Simulation summary

a tetragonal TiAlN2(001) [rock salt (100)]/cubic Cu2O(110) Schottky contact was studied in r2SCAN+rVV10 with HSE06 band edges (remark: this method failed a lab check: a barrier's change between two metals on one substrate), where its Ec − EF at the interface equals 0.459 eV and its EF − Ev at the interface equals 1.49 eV.
Within r2SCAN+rVV10 with HSE06 band edges, a tetragonal RuO2(100)/hexagonal CaP(10-10) Schottky contact (remark: this method failed a lab check: a barrier's change between two metals on one substrate) is found to have an Ec − EF at the interface of 0.838 eV and an EF − Ev at the interface of 0.189 eV.
Within r2SCAN+rVV10 with HSE06 band edges, a cubic Ta(111)/rhombohedral RbDyS2(0001) Schottky contact (remark: this method failed a lab check: a barrier's change between two metals on one substrate; 4f levels left out) is found to have an Ec − EF at the interface of 2.84 eV and an EF − Ev at the interface of 0.304 eV.
the interface between Ni(001) and rhombohedral perovskite-type LaAlO3(10−14) was studied in r2SCAN+rVV10 with HSE06 band edges, where its Ec − EF at the interface equals 1.72 eV.
Within r2SCAN+rVV10 with HSE06 band edges, a cubic Rh(110)/monoclinic AlNbO4(110) Schottky contact (remark: this method failed a lab check: a barrier's change between two metals on one substrate) is found to have an Ec − EF at the interface of 1.51 eV and an EF − Ev at the interface of 3.60 eV.
the interface between Ni(111) and scheelite-type PbWO4(101) was studied in r2SCAN+rVV10 with HSE06 band edges, where its Ec − EF at the interface equals 2.00 eV.
Within r2SCAN+rVV10 with HSE06 band edges, a cubic YP(100)/orthorhombic In4Se3(010) Schottky contact (remark: this method failed a lab check: a barrier's change between two metals on one substrate) is found to have an Ec − EF at the interface of 0.277 eV and an EF − Ev at the interface of 0.346 eV.
Within r2SCAN with HSE06 band edges, a TaN/CdSe(000-1) Schottky contact (remark: this method failed a lab check: a barrier's change between two contacts on one III–V crystal; this method failed a lab check: a barrier's change between two nitrides or other such compounds on Si or Ge) is found to have an Ec − EF at the interface of -0.111 eV and an EF − Ev at the interface of 1.53 eV.
Within r2SCAN+rVV10 with HSE06 band edges, a hexagonal VP(10-10)/cubic CdSe(110) Schottky contact, coincidence cell 2 (remark: this method failed a lab check: a barrier's change between two metals on one substrate) is found to have an Ec − EF at the interface of -0.0489 eV and an EF − Ev at the interface of 1.44 eV.
Within r2SCAN+rVV10 with HSE06 band edges, a cubic NdPt2(100)/tetragonal Cu2ZnGeS4(001) Schottky contact (remark: this method failed a lab check: a barrier's change between two metals on one substrate; 4f levels left out) is found to have an Ec − EF at the interface of 0.333 eV and an EF − Ev at the interface of 1.33 eV.
a cubic Nb3Au(111)/tetragonal TbVO4(100) Schottky contact was studied in r2SCAN+rVV10 with HSE06 band edges (remark: this method failed a lab check: a barrier's change between two metals on one substrate; 4f levels left out), where its Ec − EF at the interface equals 0.403 eV and its EF − Ev at the interface equals 4.05 eV.
Within r2SCAN+rVV10 with HSE06 band edges, P4/mmm TaRu(101) on R-3c LaAlO3(11-20) (remark: this method failed a lab check: a barrier's change between two metals on one substrate) is found to have an Ec − EF at the interface of 0.941 eV and an EF − Ev at the interface of 4.30 eV.